Calculated properties

* a-InGaZnO4 (low density, 5.24 g/cc), O atom (neighbours Zn at 1.92 Å (which has 3 O), In at 2.14 Å (5 O), Zn at 2.25 Å (4 O), In at 2.37 Å (3 O); 2.11 Å from the defect) at an O vacancy holding one H (charge -1; as H on metal; the missing O was bonded to 1 In, 1 Ga and 1 Zn; nearest metals Zn at 1.6 Å, Ga at 2.1 Å, In at 2.7 Å, In at 3.6 Å and In at 3.7 Å): HSE06 on r2SCAN geometries (remark: such values missed their lab check; a learned potential made the glass; metals trap two of the electrons, and in HSE06 such forms are almost never as stable as charge +1; includes a lasting rearrangement of the glass) ¹⁷O quadrupole coupling constant (C_Q) -3.13 MHz, ηQ 0.89